Computed values

low-density a-InGaZnO<sub>4</sub> model with ρ = 5.53 g·cm⁻³, In atom (neighbours O at 2.06, 2.09, 2.30, 2.35 and 2.38 Å; H at 1.92 Å; nearest metal Zn at 3.14 Å; 1.92 Å from the defect) at an O vacancy holding two H (charge +2; as one H on metal and a hydroxyl; the missing O was bonded to 2 In and 1 Zn; nearest metals In at 2.1 Å, In at 2.1 Å, Zn at 2.6 Å, Zn at 3.6 Å and Zn at 3.6 Å) / DFT-r2SCAN (remark: not checked against measurements; a learned potential made the glass; without the cell's charged background, about 0.2 eV higher per unit of positive charge; with the core hole its sign may differ) / initial-state In 1s core-level binding energy shift relative to the In average in the defect-free film 0.41 eV / initial-state ΔBE(In 1s) vs. the same atom without the defect 0.54 eV